Simulation summary

WMo3Te8 in P-6m2 by HSE06@PBE → calculated band gap 1.1 eV
Bi2Te2Se, sheet, +2% biaxial strain in its plane by HSE06@PBE → calculated band gap 1.3 eV
In4As3P in P-43m, +0.75% uniaxial strain along [001] by PBE0 → calculated band gap 0.0 eV
BaCo2PAs in I4mm by LDA → calculated band gap 0.0 eV